When GaAu₃Ce₂La₂ (space group Pmm2) (1 + 1 superlattice) is calculated with PBEsol, the avg. distance from Ce to its 7 NNs is 3.125 angstrom.